HSE06 run on Au2SeCl2 [No. 2] (remark: doubtful: it includes the strain energy of another functional's geometry) finished: formation energy = -0.21 eV/atom